Calculated properties

## amorphous InGaZnO4 of low density (4.75 g/cm³), O atom (neighbours Zn at 1.85 Å (which has 3 O), Ga at 1.90 Å (4 O), In at 2.12 Å (3 O); 2.68 Å from the defect) at an O vacancy (charge 0; the missing O was bonded to 2 In and 1 Zn; nearest metals In at 2.1 Å, In at 2.2 Å, Zn at 2.5 Å, Zn at 2.8 Å and Zn at 3.6 Å)
HSE06 ΔSCF on r2SCAN geometries results
remark: not checked against measurements; a learned potential made the glass
core-level O 1s binding-energy shift (relative to its element's mean in the defect-free film): 0.34 eV

## a-HfO2 with a surface OH coverage of 6.7 per nm², reaction [C5H7O2]* + HfCl4 → Cl* + [C5H7O2]HfCl3* at a full inhibitor layer of acetylacetone (enol) (bound by Hacac + OH* → C5H7O2* + H2O; 3.3 per nm²), 1.19 nm² supercell, gas pressure 10 Pa
transition-state theory on HSE06-D3(BJ)//r2SCAN+rVV10 results
remark: not checked against measurements; from a constrained structure, not a true saddle; in the adsorbed product the ligand only bridges to the surface; one patch of a glass that a learned potential made; the product can fall back, so it assumes a further step that takes 1 s; the top may be a constrained point on the way into the layer; with estimated vibrations
log10 of the net rate per site in s⁻¹, ignoring competing reactions (150 °C): 4.1
log10 of the net rate per site in s⁻¹, ignoring competing reactions (250 °C): 3.5
log10 of the net rate per site in s⁻¹, ignoring competing reactions (350 °C): 1.0

## c-Si (Fd-3m) at a substitutional Te doping level of 9.2×10²⁰ cm⁻³ (atomic fraction 1.85%), periodic neutral impurities, r2SCAN lattice of the undoped host, spin-orbit coupling neglected
HSE06 on r2SCAN geometries results
remark: not checked against measurements
Fermi level above the conduction band edge (undoped host with as many electrons in rigid bands): 0.395 eV
density of states at the Fermi level (undoped host with as many electrons in rigid bands): 8.1e+21 per eV per cm³

## PtAl [No. 198], unsupported Ø 1.09 nm nanowire with [111] axial orientation, made, 54 atoms per unit cell, composition Al27Pt27
DFT (r2SCAN) results
share of the bulk's bonds lost in the ideal cut (bonds of up to 3.12 Å): 25 %
share of undercoordinated atoms in the ideal cut: 72 %